Computed values

Crystal & System & Theory & Remark & Result \\
\hline
α-cristobalite SiO$_2$(101) with a single-silanol density of 4.9 nm⁻² & band of the skeletal bend at CH bonded to two C and O (mixed with the skeletal bend at Hf bonded to five O; rock of CH3 bonded to C; the higher in wavenumber of 2 such; 4 modes per cell) at the reacting site after the step O-H* + Hf(OiPr)4 → O-Hf(OiPr)3* + iPrOH, cell area 1.6 nm² & r2SCAN+rVV10 & such values missed their lab check in r2SCAN+rVV10; the product may have lower forms & lowest harmonic normal-mode frequency within the band 438 1/cm; harmonic wavenumber of the highest mode in the band 481 1/cm; harmonic frequency (E ⊥ surface) 470 1/cm; harmonic wavenumber ν̃ probed by an in-plane electric field 464 1/cm \\
bare Ru(0001) & band of the antisymmetric deformation of CH3 bonded to Si (mixed with the umbrella of CH3 bonded to N; the higher in wavenumber of 2 such; 3 modes per cell) at the reacting site after the step SiMe3* → SiMe2* + Me* (earlier: SiMe3(NMe2) dissociates at its bond to NMe2), 1.0 nm² cell & r2SCAN+rVV10 & such values missed their lab check in r2SCAN+rVV10; the product may have lower forms & lowest harmonic normal-mode frequency within the band 1416 1/cm; harmonic wavenumber of the highest mode in the band 1443 1/cm \\
AlN(10$\bar{1}$0) with all Al on-top sites singly occupied by NH$_2$ and all N on-top sites by H & band of the rock of NH2 bonded to Al (mixed with the Al-N stretch of NH2 bonded to Al; the lower in wavenumber of 2 such; 2 modes per cell) at the reacting site before the step N-H* + N-Hf(NH2)3* → (N)2Hf(NH2)2* + NH3 (earlier: HfCl4 binds at N-H and loses Cl as HCl, then NH3 replaces the grafted group's Cl with NH2, releasing HCl (three times)), cell area 0.9 nm² & r2SCAN+rVV10 & - & lowest harmonic normal-mode frequency within the band 695 1/cm; harmonic wavenumber of the highest mode in the band 717 1/cm \\
Si(100)-(2×1) with coadsorbed OH and H (one pair per dimer, all OH along one edge of the dimer row) & band of the N-C stretch of CH2 bonded to C and N (mixed with the N-C stretch of CH3 bonded to N; the higher in wavenumber of 2 such; 2 modes per cell) at the reacting site after the step O-H* + Hf(NEtMe)4 → O-Hf(NEtMe)3* + HNEtMe, cell area 1.2 nm² & r2SCAN+rVV10 & the product may have lower forms & lowest harmonic normal-mode frequency within the band 1159 1/cm; harmonic wavenumber of the highest mode in the band 1174 1/cm \\